Calculated properties

Within ωB97X-D3(BJ), the reactant complex of the gas-phase ligand exchange HfH(CH3O)3 + BH3 → HfH2(CH3O)2 + BH2OCH3 (singlet) is found to have a H-B Mayer bond order (extra bond between the reactants) of 0.73 and a Hirshfeld charge of the first reactant fragment of 0.21 e.